Computed values

Formula & Symmetry & Case & Functional & Remark & Result \\
\hline
zircon-type hafnium(IV) silicate & - & Si$_{Hf}$-P$_{Si}$ complex, q = -1, point group C1 & HSE06 at r2SCAN's lattice & - & mean P–O distance (defect P to 4 O neighbours) 1.535 Å \\
F solute atom at the [001] symmetric tilt Σ5 (210) grain boundary in face-centred cubic Au & - & solute at the most compressed Au site of the GB, 1 atom per 0.76 nm² & DFT (r2SCAN) & this method missed its lab check & solute segregation energy, referenced to a substitutional site in bulk Au (negative values favour segregation) -0.12 eV \\
diamond cubic elemental silicon & - & Ni$_{i}$-Ga$_{Si}$ complex, charge 0, spin 1/2, about Cs symmetry, nucleus: Si with 4 Si at 2.34 to 2.36 Å, 4.47 Å from the atom with the most spin, mean of 2 alike & hybrid DFT (HSE06) & - & ∫(ρ↑ − ρ↓) dV over the atom's Voronoi cell 0.016 electrons; N$_s$↑ − N$_s$↓ in the atom's PAW sphere 0.001 electrons; p contribution to the site's PAW-sphere spin magnetisation 0.005 electrons; d contribution to the site's PAW-sphere spin magnetisation 0.002 electrons \\
the reaction SiH2I2* → SiHI2* + H* on Si-terminated CoSi2(111) precovered with 3.4 (EtCp) per nm² & - & 1.49 nm² cell & rev-vdW-DF2 & this method missed its lab check on clean surfaces' barriers; the layer has a lower arrangement that the search missed; the barrier may be too low, as DFT didn't follow the whole path & transition-state energy relative to the adsorbed reactant 1.70 eV; apparent activation energy relative to the gas-phase reactant 1.21 eV \\
4H-SiC(0001):H, one H per outermost Si atom & - & recoil ejection of C from the surface, C atom 2.10 Å below the topmost atom, with 4 C-Si bonds to the surface, 19.71 eV recoil along the outward surface normal, 0.98 nm² cell, 0 K, single trajectory & r2SCAN molecular dynamics & - & normal translational energy E$_n$ of C at time 33.01 fs 1.77 eV; normal translational energy E$_n$ of C at time 43.8 fs 1.29 eV; normal translational energy E$_n$ of C at time 55.57 fs 0.85 eV; normal translational energy E$_n$ of C at time 69.99 fs 0.66 eV \\
clean Ir(111) & - & band of the Mo-O stretch of O bonded to Ir and Mo (one mode per cell) at the reacting site after the step MoOCl4 → MoOCl3* + Cl*, lateral cell size 1.0 nm² & rev-vdW-DF2 & not checked against measurements; the product may have lower forms & surface-normal component of the infrared intensity per cell 0.1 km/mol \\
rutile tin(IV) oxide & - & Ca$_{Sn}$ center, charge state -1, total spin 1/2, point group approx. Cs & hybrid DFT (HSE06) & - & net unpaired spin on all calcium atoms combined 0.00 electrons; net unpaired spin on all oxygen atoms combined 1.02 electrons; net unpaired spin on all tin atoms combined -0.01 electrons \\
rock-salt magnesium monoxide & - & Ti$_{Mg}$-Al$_{Mg}$ complex, 0 charge state, S = 3/2, near-C2v symmetry & hybrid DFT (HSE06) & - & net unpaired spin on all aluminum atoms combined 0.01 electrons; net unpaired spin on all magnesium atoms combined 0.28 electrons; net unpaired spin on all oxygen atoms combined 0.49 electrons; net unpaired spin on all titanium atoms combined 2.22 electrons \\
2H-molybdenum(IV) telluride & P6$_3$/mmc & Ir$_{Mo}$ center & hybrid DFT (HSE06) & - & emission FWHM at 300 K for hole capture in charge state -1 0.24 eV \\
Ga$_2$O$_3$ in the amorphous phase & - & O atom (bonded to 3 Ga; 2.78 Å from the defect) at an O vacancy (charge 0; the missing O was bonded to 3 Ga; nearest metals Ga at 1.4 Å, Ga at 1.6 Å, Ga at 2.3 Å, Ga at 3.1 Å and Ga at 3.6 Å) & HSE06 on r2SCAN geometries & such values missed their lab check; a learned potential made the glass & nuclear quadrupole coupling constant C_Q of ¹⁷O 5.07 MHz \\
clean (100) face of germanium with p(2×2)-ordered buckled dimers & - & band of the torsion of CH3 bonded to N (mixed with the skeletal bend at Hf bonded to two Ge and three N; 4 modes per cell) at the reacting site after the step Hf(NMe2)4 → Hf(NMe2)3* + NMe2*, lateral cell size 1.3 nm² & r2SCAN+rVV10 & the product may have lower forms & lowest harmonic frequency in the band 303 cm⁻¹; ν̃_harm of the band's highest-wavenumber component 340 cm⁻¹ \\
non-crystalline In-Ga oxide of metal composition In:Ga = 1:1 & - & O atom (bonded to 3 In; 3.95 Å from the defect) at an O vacancy holding one H (charge -1; as H on metal; the missing O was bonded to 4 In; nearest metals In at 2.0 Å, In at 2.1 Å, In at 2.3 Å, In at 2.4 Å and In at 3.8 Å) & DFT (r2SCAN) & such values missed their lab check; a learned potential made the glass; it may ionize in a larger cell; metals trap two of the electrons, and in HSE06 such forms are almost never as stable as charge +1 & nuclear quadrupole coupling constant C_Q of ¹⁷O 5.03 MHz; η$_Q$ 0.73 \\
Pt/Cu(100) (single adatom, 3% biaxial compression) & - & - & transition-state theory on r2SCAN+rVV10 & not checked against measurements & hop frequency per pathway in the easiest direction at 25 °C 0.0012 s⁻¹; hop frequency per pathway in the easiest direction at 100 °C 1.4 s⁻¹; hop frequency per pathway in the easiest direction at 250 °C 4600 s⁻¹; hop frequency per pathway in the easiest direction at 400 °C 410000 s⁻¹ \\
SiHI2 adsorbed on Ni/Si-terminated NiSi(111) precovered with 6.9 Cl per nm² & - & 1.16 nm² cell & rev-vdW-DF2 & - & q$_{ads}$ (Bader) 0.05 e; ΔΦ$_{ads}$ -0.17 eV; maximum harmonic vibrational wavenumber of the adsorbate 1521 cm⁻¹ \\
bare (101) surface of anatase TiO$_2$ & - & F atom (in F3Si; bonded to Si; one of 2 alike) of reacted SiF4 (split into F3Si (on O and Ti) and F (on Ti)), surface coverage 0.86 nm⁻² & PBEsol ΔSCF on r2SCAN+rVV10 geometries & its lab check passed, but had no case like this; other products may be lower & F 1s core ionization energy (relative to the vacuum level of the surface with no adsorbate, calibrated using one experimental peak) 692.43 eV \\
Ge$_4$SeS$_3$ & P$\bar{1}$ & Sb$_{Ge}$ center, ordered compound, not a random alloy, Wyckoff site 2i, 3 × S at d$_{avg}$ = 2.44 Å & r2SCAN+rVV10 with HSE06 band edges & this method missed its lab check on levels & zero-phonon line for hole capture in charge state -1 0.88 eV; reorganisation energy λ for hole capture by a centre of charge -1 0.47 eV; mean phonon energy of the q → q + 1 hole-capture transition with q = -1 16 meV; lower limit on the Huang–Rhys factor for hole capture by a center of charge -1 28.9; classical nonradiative hole-trapping barrier (defect charge -1 before capture) 0.09 eV; emission FWHM at 300 K for hole capture in charge state -1 0.37 eV \\
a single Pt adatom at a B step (with a triangular microfacet) of Os(0001) & - & - & DFT-PBEsol & the same calculation in r2SCAN+rVV10 missed its lab check on barriers & E$_a$ for hopping on the upper terrace 0.391 eV; diffusion barrier for hopping along the lower step edge 0.788 eV; step-down diffusion barrier via the hopping mechanism, relative to the upper-edge site 0.316 eV; Ehrlich–Schwoebel barrier for hopping (step-descent saddle energy minus terrace saddle energy) -0.178 eV \\
amorphous SiO2 with 4.1 OH per nm² & - & band of the Si-O stretch of OH bonded to Si (mixed with the motion of the slab's own bonds; the lower in wavenumber of 2 such; one mode per cell) at the reacting site before the step O-H* + O-MoOCl3* → (O)2MoOCl2* + HCl (earlier: MoOCl4 binds at O-H and loses Cl as HCl), 1.5 nm² cell & r2SCAN+rVV10 & not checked against measurements; one small patch, and a learned potential made the glass & surface-normal component of the infrared intensity per cell 9.5 km/mol \\
pyridine adsorbed on β-Si3N4(0001) with 6.0 Si-H and 6.0 NH per nm² & - & molecular adsorbate, areal density 0.67 nm⁻² & rev-vdW-DF2//r2SCAN+rVV10 & not checked against measurements & adsorption energy, negative when adsorption is favourable -0.46 eV \\
decomposition of adsorbed MoCl$_4$ to adsorbed MoCl$_3$ and adsorbed Cl on silicon-terminated tetragonal MoSi$_2$(112) with 16.9 extra silicon atoms preadsorbed per square nanometer & - & simulation cell of 1.24 nm² in the surface plane & r2SCAN+rVV10//rev-vdW-DF2 & the same calculation in rev-vdW-DF2 missed its lab check on clean surfaces' barriers; the layer has a lower arrangement that the search missed; the surface itself rearranges; counts from the reactant's rearranged layer; the barrier may be too low, as DFT didn't follow the whole path & apparent activation energy relative to the gas-phase reactant -2.73 eV \\
non-crystalline Ga-Zn oxide of metal composition Ga:Zn = 1:2 & - & Zn atom (bonded to 4 O at 1.91 to 2.26 Å), quenched structure 5, no defects & HSE06 on r2SCAN geometries & such values missed their lab check; a learned potential made the glass & C_Q (e²qQ/h) of ⁶⁷Zn 33.4 MHz \\
hexagonal lanthanum sesquioxide & P$\bar{3}$m1 & Co$_{La}$ center, spin-polarized, total moment 3 μB at charge state -1 and 2 μB at charge state -2, not the lowest-energy structure but a metastable one at charge state -2 & DFT (r2SCAN) & it has rearranged away from the named sites; from an extrapolated curve; such values missed their lab check & ΔE$_{rel}$ at q = -2, initial geometry q = -1 1.38 eV \\
2H-aluminium nitride & - & Zr$_{Al}$-Mg$_{Al}$ complex, charge +1, spin 1/2, about Cs symmetry, nucleus: Zr with 5 N at 2.03 to 2.91 Å, part of the defect, 5.03 Å from the atom with the most spin & r2SCAN on HSE06 geometries & rough, as it's sensitive to the k-mesh; the isotropic part lacks core polarization; in a test radical the isotropic part was over 25% off the all-electron value & anisotropic component (A∥ − A$_{iso}$)/2 of the ⁹¹Zr hyperfine tensor -0.92 MHz \\
a rearranged form of fluorinated monoclinic HfO2(-111), with F, after adsorbing 6.1 HF per nm² & - & 1.31 nm² cell & r2SCAN+rVV10 & a rebuilt layer, which a real surface needn't reach & average Bader charge, before surface modification, on surface Hf atoms that receive 2 added F 2.78 e; average Bader charge on surface Hf atoms with 2 added F, after surface modification 2.83 e; mean bond distance ⟨r⟩ before surface treatment for the surviving backbonds to F and O of a surface Hf atom to which the treatment attaches 2 new F 2.177 Å; post-modification mean length of intact back-bonds to F and O at surface Hf sites with 2 added F 2.186 Å \\
reaction CoCp(CO)2* → CoCp(CO)* + CO* on Co/Si-terminated CoSi(100) precovered with 2.6 N(CH3)2 per nm² & - & simulation cell of 1.56 nm² in the surface plane & RPBE//rev-vdW-DF2 & no saddle, as the path falls straight to the products & maximum energy along the proposed reaction path, relative to the gas-phase reactant 0.79 eV \\
MgZnSe$_2$ & P$\bar{4}$m2 & Pb$_{Mg}$ center, chemically ordered alloy & hybrid DFT (HSE06) & - & ZPL energy for electron capture by the +1 charge state 1.72 eV; Franck–Condon relaxation energy on electron trapping by the +1 charge state 0.35 eV; mean phonon energy of the q → q − 1 electron-capture transition with q = +1 25 meV; lower limit on the Huang–Rhys factor for electron capture by a center of charge +1 14.4; classical electron capture barrier for charge state +1 1.32 eV; emission peak energy for radiative electron capture in charge state +1 1.36 eV \\
cubic diamond (carbon) & - & Au$_{C}$ center, total magnetic moment 1 μB for q = +2 and 2 μB for q = +1 & DD-r2SCAN & the spin is unsure; such values missed their lab check & emission FWHM at 0 K for electron capture in charge state +2 0.17 eV; emission FWHM at 0 K for hole capture in charge state +1 0.19 eV \\
AlHF$_2$* → AlF$_2$* + H* on Pt(111) & - & - & harmonic transition-state theory on RPBE//rev-vdW-DF2 & the saddle is mainly another motion than the bond's breaking & log10 of the forward rate constant in s⁻¹ at 200 °C 12.8; log10 of the forward rate constant in s⁻¹ at 300 °C 12.8; log10 of the forward rate constant in s⁻¹ at 400 °C 12.8; log₁₀(k_−1/s⁻¹), reverse step, per site with θ = 1 for each reacting adsorbate, T = 300 °C -2.1; log10 of the reactive uptake coefficient per gas-surface collision at T = 300 °C -1.2 \\
interstitial H near the interface of orthorhombic Hf0.5Zr0.5O2(100) on amorphous Al2O3 & - & 2.1 Å into the amorphous Al2O3 from interface 2, bonded to 1 O at charge +1, bonded to 1 Al at charge -1 & DFT (r2SCAN) & one site in one model; shallow levels aren't counted & preferred charge state with E$_F$ at the top of the valence band of orthorhombic Hf$_{0.5}$Zr$_{0.5}$O$_2$ 1 e; favored charge state at E$_F$ = E$_C$ of orthorhombic Hf$_{0.5}$Zr$_{0.5}$O$_2$ -1 e \\
a-InGaZnO (In:Ga:Zn = 1:4:1) & - & Ga atom (neighbours O at 1.83, 1.87 and 1.88 Å; H at 1.60 Å; nearest metal Ga at 3.04 Å; 1.6 Å from the defect) at an O vacancy holding one H (charge -1; as H on metal; the missing O was bonded to 1 In, 1 Ga and 1 Zn; nearest metals Ga at 1.7 Å, In at 2.0 Å, Zn at 2.2 Å, Ga at 3.2 Å and Ga at 3.7 Å) & r2SCAN ΔSCF & not checked against measurements; a learned potential made the glass; metals trap two of the electrons, and in HSE06 such forms are almost never as stable as charge +1; without the cell's charged background, about 0.2 eV higher per unit of positive charge & Ga 2p chemical shift in binding energy, referenced to the average of all Ga sites in the defect-free film 0.22 eV \\
Si-Si scission of SiH(OH)-SiH$_2$ in the ring SiH(OH)(SiH$_2$)$_5$ by OH⁻, aqueous phase, a-Si cluster model & - & plus 3 explicit H2O, etchant conc. 1 M, proceeding associatively & r2SCAN-D4/SMD//B3LYP-D4 & this method missed its lab check; the change with temperature is unreliable & decadic logarithm of the Eyring–Polanyi rate per bond in s⁻¹ at 80 °C with etchant at 1 mol dm⁻³ 4.2 \\
a-InGaZnO (In:Ga:Zn = 3:1:1) & - & Zn atom (bonded to 4 O; 3.23 Å from the defect) at interstitial H (charge +1; as a hydroxyl; nearest metals In at 2.6 Å, In at 2.6 Å, In at 2.6 Å, Ga at 2.7 Å and In at 2.8 Å) & DFT (r2SCAN) & not checked against measurements; a learned potential made the glass; includes a lasting rearrangement of the glass; without the cell's charged background, about 0.2 eV higher per unit of positive charge; with the core hole its sign may differ & Zn 1s binding energy shift in the initial-state approximation, relative to the Zn mean in the pristine film -0.51 eV; change in the atom's initial-state Zn 1s binding energy on introducing the defect -0.02 eV \\